Calculated properties

[r2SCAN meta-GGA] tetragonal PbZrO4 (space group I41/a): electronic permittivity by r2SCAN = 6.04
[Meep, on r2SCAN] rhombohedral Y2AsS (space group R-3m): wire-grid extinction ratio at 365 nm = 16.5 dB, wire-grid transmittance at 365 nm = 71 %
[r2SCAN meta-GGA] orthorhombic Mg3Ti2O7 (space group Cmc21), (110) facet: ionization energy = 6.7 eV
[AMSET without the carriers' screening of phonons (r2SCAN's bands fitted to HSE06's, with spin-orbit coupling)] trigonal GeSiO4 (space group P3121), temperature: 600, bands: hse06, carriers: electrons, doping: 19: Seebeck coefficient with 10¹⁹ electrons per cm³ at 600 K by AMSET = -264 μV/K, peak power factor with electrons at 600 K by AMSET = 2.0 μW/(cm K²), peak power factor with electrons at 600 K by AMSET along the best axis = 2.1 μW/(cm K²), ratio of the best axis's peak power factor with electrons at 600 K by AMSET to the worst axis's at that doping = 1.1, peak figure of merit with electrons at 600 K for an assumed lattice = 0.10
[r2SCAN+rVV10] tetragonal LaY3Mn4Si4 (space group P4mm): formation energy = -0.7 eV per atom
[G₀W₀@r2SCAN] tetragonal NaLi2Ag2 (space group P4/mmm): lifetime of electrons at 2 eV by G0W0 = 4.3 fs, inelastic mean free path of electrons at 2 eV by G0W0 = 3.8 nm, inelastic mean free path of electrons at 5 eV by G0W0 = 1.04 nm, lifetime of holes at 2 eV by G0W0 = 3.7 fs, inelastic mean free path of holes at 2 eV by G0W0 = 3.1 nm
[r2SCAN+rVV10] monoclinic Nd2HgO4 (space group C2/m): bulk modulus = 113 GPa
[r2SCAN meta-GGA] PuFeAl (space group C2/m): density = 9.81 g/cm³, energy above competing phases = 52 meV/atom, cohesive energy = 4.07 eV/atom, states at Fermi level = 0.71 per eV per atom